Computed values

The etch step (*O)3Si(OCH3) + HCl(g) → (*O)2SiCl(OCH3) + *OH (HCl breaking the Si-O back bond) on α-cristobalite SiO2(101) with 4.9 single silanols per nm² (1.63 nm² cell) was studied in HSE06-D3(BJ)//r²SCAN+rVV10 (remark: r2SCAN+rVV10 missed its lab check on barriers), where its activation barrier relative to the adsorbed reactants equals 1.67 eV, its ΔE<sub>TS</sub> vs. isolated reactants equals 1.18 eV and its ΔE‡_rev equals 0.35 eV.